* OH-terminated amorphous SiO2 (4.1 OH nm⁻²), band of the C-C stretch of CH3 bonded to C (mixed with the C-C stretch of CH2 bonded to C and Si; one mode per cell) at the reacting site after the step O-H* + O-Si(nPr)Cl2* → (O)2Si(nPr)Cl* + HCl (earlier: Si(nPr)Cl3 binds at O-H and loses Cl as HCl), lateral cell size 1.5 nm²: rev-vdW-DF2 (remark: not checked against measurements; one small patch, and a learned potential made the glass; the product may have lower forms) surface-normal component of the infrared intensity per cell 7.4 km/mol
* interstitial F near the interface of SiO2 on Si(001) (model 2), 1.3 Å into the Si from interface 1, bonded to 2 Si at charge +1, bonded to 1 Si at charge -1: HSE (remark: one site in one model; a metastable level; includes a wider rearrangement of the stack; the defect moves or rebonds away from this site; this method missed its lab check) E(+1/0) − EV, with EV of Si 0.68 eV, energy from the +1/0 defect level up to the conduction band minimum of silicon 0.45 eV, thermodynamic charge-state transition energy (+1/0) measured from the valence band top of amorphous SiO2 4.44 eV, E_CBM(a-SiO2) − ε(+1/0) 3.03 eV
* bare GaAs film surface, (110) orientation, reaction H2 → H* + H* (dissociative adsorption), 1.35 nm² slab cell: r2SCAN+rVV10 Bader charge on the reacting Ga atom in the transition state 0.80 e, Bader charge on the reacting As atom in the transition state -0.55 e
* gas-phase dissociation CrO2(NMe2)2 → CrO(NMe2)2 + O: ωB97M-V//ωB97X-D3(BJ) (remark: not checked against measurements; the double hybrid and the other functionals disagree) BDE at 0 K 4.55 eV
* lanthanum at the coincidence interface joining Cu(111) to bcc Ta(110), energetically preferred site, coverage of one solute per 0.78 nm², surface cells matched 14:10, misorientation 10.2°, Ta in-plane strains 3.1% and -2.7%: r²SCAN (remark: an idealized interface, with no sites tried inside the Ta) distance between the lanthanum solute and its closest copper neighbor 2.68 Å, q_Bader of the La solute 1.17 e, atomic volume of the La solute (Voronoi) 15.2 Å³
* monoclinic HfO2 (P2_1/c), pair made of an yttrium atom occupying a hafnium lattice site and a niobium atom occupying a hafnium lattice site, charge -1, spin 1/2, about C1 symmetry, nucleus: Hf with 7 O at 2.01 to 2.28 Å, 3.4 Å from the atom with the most spin: HSE (remark: hardly checked against measurements for such a metal; the isotropic part lacks core polarization) isotropic component of the ¹⁷⁷Hf hyperfine tensor 5.84 MHz, dipolar ¹⁷⁷Hf hyperfine coupling constant T (A∥ = a_iso + 2T) 0.50 MHz
* zinc-blende CdTe (F-43m), Re on Cd's site, net spin 0 μB at charge +1 and 1 μB at charge 0, in a metastable form at charge 0: HSE (remark: a lower electronic state was found) (+/0) level relative to the valence band maximum 1.32 eV, (+/0) level's depth below the conduction band minimum 0.20 eV
* Mo3Si (Pm-3n), dissolved Ir, rich limits set by the pure elements or spontaneous vacancies, ignoring other compounds: PBEsol on r2SCAN geometries (remark: not checked against measurements) equilibrium activation energy for diffusion by the interstitial mechanism, relative to its most stable site (Mo-rich limit) 7.51 eV, equilibrium activation energy for diffusion by the interstitial mechanism, relative to its most stable site (Si-rich limit) 6.87 eV
* a 6-atom Al cluster on bare rutile TiO2(110), lowest form found, unreacted with the surface: GGA-PBEsol (remark: the same calculation in r2SCAN+rVV10 missed its lab check; an atom lies within the surface; a much lower form counts as reacted only by a slightly stretched bond; includes the cost of raising sunken adatoms to the surface; the intact adatom is only metastable; rests on an intact structure that is metastable against reacting with the surface; the program warned about an electronic state; depends on the slab's thickness) cluster binding energy per atom vs. separated adatoms on the surface (positive = bound) -1.34 eV
* decomposition of H2O* to OH* + H* over Ru(10-15) in the presence of coadsorbed cyclopentadienyl (Cp) at 1.8 nm⁻², simulation cell of 1.69 nm² in the surface plane: optB88-vdW//rev-vdW-DF2 (remark: not checked against measurements) reaction energy with each species adsorbed separately -1.00 eV
* first intermediate in the aqueous cleavage of the Si-B bond of Si(OH)3-BH3⁻ (a cluster model of boron-doped silicon) by F⁻, 3 further explicit waters, etchant at 1 mol/L, dissociative path; at this point: with the bond whole: ωB97M-V/SMD//B3LYP-D4 (remark: continuum solvation is poor at so high a charge) Si(central)–B(leaving) Wiberg index 0.18, IAO charge on the central Si atom 1.83 e, IAO partial charge of the leaving boron atom -0.36 e
* diamond (C), pair made of the carbon self-interstitial and the carbon self-interstitial, charge -1, C1 symmetry, local vibrational mode: the 5th highest of 9 found about its light atoms: r²SCAN harmonic vibrational wavenumber 1514 cm⁻¹, harmonic vibrational frequency with carbon-13 substituted for both of the defect's carbon-12 atoms 1506 cm⁻¹
* *CH2CCHCCH → *CH2CCHCC + *H on NiAl(100) (Al-terminated): r2SCAN+rVV10//rev-vdW-DF2 (remark: not checked against measurements) reaction energy with each species adsorbed separately 0.37 eV
* amorphous indium gallium zinc oxide with an atomic ratio of In:Ga:Zn = 1:1:2, Zn atom (bonded to 4 O; 3.33 Å from the defect) at an O vacancy (charge +2; the missing O was bonded to 1 In, 1 Ga and 1 Zn; nearest metals In at 2.2 Å, Ga at 2.3 Å, Zn at 2.4 Å, Zn at 3.2 Å and Zn at 3.3 Å): r²SCAN (remark: such values missed their lab check; a learned potential made the glass) ⁶⁷Zn quadrupolar coupling constant C_Q -12.7 MHz, electric-field-gradient (EFG) asymmetry η 0.87
* dissociation of adsorbed Al(C2H5)3I into adsorbed Al(C2H5)2I and C2H5 on the (101) surface of θ-CuAl2, Al/Cu-terminated: harmonic transition-state theory on optB88-vdW//rev-vdW-DF2 (remark: the same calculation in rev-vdW-DF2 missed its lab check on barriers; the surface itself rearranges; the barrier may be too low, as DFT didn't follow the whole path) 200 °C forward rate constant, log10(k/s⁻¹) 6.1, 300 °C forward rate constant, log10(k/s⁻¹) 7.1, 400 °C forward rate constant, log10(k/s⁻¹) 7.9
* monoclinic Al7N8Sc (Cm), barium atom occupying an aluminum lattice site, ordered alloy, Wyckoff position 2a, coordinated by 4 N at an average distance of 1.91 Å, chemical potentials referenced to the elemental phases: HSE (remark: a lower state may be missing; not checked against measurements) defect formation energy E^f for a mid-gap Fermi level 5.56 eV, q minimizing the formation energy E_f(q) at EF = Eg/2 above the VBM -1 e, E_form at the VBM (q = +3) 5.40 eV, E_form at the VBM (q = +2) 5.41 eV, E_form at the VBM (q = +1) 5.94 eV, E_form at the VBM (q = 0) 6.80 eV
* AlN(0001) with 75% of the surface Al atoms terminated by NH2 and 25% by NH3, after adsorption of 8.0 HCl/nm², lateral cell area of 1.00 nm²: rev-vdW-DF2//r2SCAN+rVV10 (remark: the polar slab has an unscreened field) change in the vacuum level from the unmodified surface, with potentials aligned deep in the slab 1.61 eV
* the reaction HCOOH* → COOH* + H* on Ir(211) precovered with 1.8 CH2CHCH2 per nm², 1.09 nm² cell: r2SCAN+rVV10//rev-vdW-DF2 (remark: the same calculation in rev-vdW-DF2 missed its lab check on clean surfaces' barriers) activation energy from the adsorbed reactant 0.12 eV, transition-state energy relative to the separately adsorbed products 1.14 eV
* regular Si-Si bond with an added F atom near the Si4O5N2/Si(001) interface, at a depth of 0.1 Å in amorphous Si4O5N2 from interface 2: HISS (remark: one site in one model; a lower state of another sort isn't counted; the defect moves or rebonds away from this site; includes a wider rearrangement of the stack; its depth differs with its charge; not checked against measurements) fluorine binding energy referenced to the free atom for a Fermi level at the silicon conduction band edge (positive when bound) 4.16 eV
* BN (F-43m), O on N's site next to a vacancy of N, charge +1, spin 1/2, about Cs symmetry, nucleus: O with 3 B at 1.54 to 1.55 Å, part of the defect, 2.27 Å from the atom with the most spin: PBEsol on HSE06 geometries (remark: this charge is never the stable one) isotropic part of the ¹⁷O hyperfine tensor -35.5 MHz, ¹⁷O anisotropic hfi parameter (A∥ − a)/2 -5.22 MHz, ¹⁷O CQ 6.29 MHz, net spin within the atom's Voronoi cell 0.037 electrons
* orthorhombic MgO2Zn (Pmc2_1), manganese atom occupying a magnesium lattice site, alloy with an ordered atomic arrangement: r2SCAN with HSE06 band edges (remark: less sure for a partly filled d or f shell; a charge may not be stable; an unsure finite-size correction; the host's gap may be too narrow; this method missed its lab check) (3+/2+) level relative to the valence band maximum 0.26 eV, (3+/2+) level's depth below the conduction band minimum 3.61 eV
* interstitial oxygen in low-density amorphous InGaZnO4 (5.24 g/cm³), at a site where it rests at charge 0 as a peroxide ion, with O bonded to Zn at 1.96 Å, Zn at 2.10 Å, In at 2.23 Å, and O bonded to Zn at 2.01 Å, In at 2.32 Å: HSE06 (relaxed in HSE06) (remark: a learned potential made the glass; not checked against measurements, and a related check on crystals missed; one site in one model; a lower form exists) effective two-electron correlation energy (U_eff) -0.88 eV
* bare Al(111), N atom (in H3N2; bonded to 2 H and N, and to Al of the surface) of the adsorbed product of the step N2H4 → NHNH2* + H* (N2H4 dissociates at a bond to H), coverage 0.91 per nm²: r2SCAN ΔSCF on r2SCAN+rVV10 geometries (remark: not checked against measurements; the product may have lower forms) N 1s CLS (reference: N bonded to 2 H and N in N2H4 gas, adsorbate-free surface WF added) -0.82 eV, N 1s XPS shift, initial-state part (ref. N bonded to 2 H and 1 N in N2H4 gas, Φ of adsorbate-free surface added) 2.83 eV, screening contribution to the N 1s binding energy shift with respect to N bound to 2 H and N in gaseous N2H4 (adsorbate-free surface work function added) -3.65 eV
* GaN(10-10):NH2,H (one NH2 per top Ga, one H per top N) + 1.0 HF nm⁻², lateral cell area of 0.99 nm²: HSE06//r2SCAN+rVV10 change in the vacuum level from the unmodified surface, with potentials aligned deep in the slab 0.30 eV
* the reaction SiH3CH3* → CH3* + SiH3* on Co/Si-terminated CoSi(100) precovered with 8.5 Cl per nm², 1.17 nm² cell: harmonic transition-state theory on r2SCAN+rVV10//rev-vdW-DF2 (remark: the same calculation in rev-vdW-DF2 missed its lab check on clean surfaces' barriers; the surface itself rearranges; the saddle has no imaginary mode on a rigid slab; the layer rearranges into a higher form than its reference, and a lower one may exist; the slab's lower magnetic state isn't used) 200 °C forward rate constant, log10(k/s⁻¹) -18.7, 300 °C forward rate constant, log10(k/s⁻¹) -13.9, 400 °C forward rate constant, log10(k/s⁻¹) -10.5, log10 of the reverse reaction rate per site in s⁻¹ at unit coverages and 300 °C 0.6
* luzonite Ga3AlAs4 (P-43m), Bi on Al's site, an ordered alloy: G0W0@r2SCAN + r2SCAN relaxation energies (remark: spin-orbit coupling matters here, and is left out; not converged with the cell's size; not checked against measurements) (2+/+) level relative to the valence band maximum 0.50 eV, (+/0) level relative to the valence band maximum 0.97 eV
* reactant complex of the gas-phase abstraction Ru(acac)3 + OH → Ru(CH3C(O)CHC(CH2)O)(acac)2 + H2O, triplet; acac: acetylacetonate: r2SCAN-D4//ωB97X-D3(BJ) (remark: not checked against measurements) relative enthalpy at 298 K (vs. separated reactants) -58.6 kJ mol⁻¹
* cubic Cu (Fm-3m), randomly distributed substitutional Ag on Cu sites, c = 5.8/100 per lattice site: GGA-PBEsol DOS at EF 0.31 states/(eV atom)
* zinc-blende AsB, hafnium atom occupying a boron lattice site, q = +1, Hf displaced from the lattice site after relaxation: HSE06 (partly with r2SCAN force constants) + T-matrix (remark: not checked against measurements; from a small supercell, whose images affect the defect strongly) lowest resonant phonon-scattering frequency, sharp or broad, from the scattering phase shifts 2.3 THz
* Na-doped tetragonal (P42/nmc) ZrO2 with Na on 6.25% of cation sites and compensating vacancies on 4.69% of O sites, zero stress, one Zr30Na2O61 special quasirandom structure (SQS): r2SCAN+rVV10 (remark: not checked against measurements) bulk modulus (Voigt–Reuss–Hill average) 177 GPa, polycrystalline shear modulus in the Hill approximation 71 GPa
* polar orthorhombic (Pca21) ZrO2 with Al on 3.12% of the cation sites and Cl on 1.56% of the anion sites, stress-free, one quasi-random Zr31AlO63Cl cell, uniform polarization reversal through the tetragonal structure: HSE06 on r2SCAN+rVV10 geometries (remark: not checked against measurements) ferroelectric switching barrier 33.6 meV per formula unit
* amorphous In-Zn mixed oxide with a molar In-to-Zn ratio of 2:1, In atom (neighbours O at 2.01, 2.04, 2.08, 2.22 and 2.34 Å; nearest metal In at 3.23 Å; 3.64 Å from the defect) at an O vacancy (charge +2; the missing O was bonded to 4 In and 1 Zn; nearest metals Zn at 2.3 Å, In at 2.4 Å, In at 2.4 Å, In at 2.5 Å and In at 2.8 Å): r2SCAN ΔSCF (remark: not checked against measurements; a learned potential made the glass; includes a lasting rearrangement of the glass; without the cell's charged background, about 0.2 eV higher per unit of positive charge) EB(In 3d) − ⟨EB(In 3d, defect-free film)⟩ -0.13 eV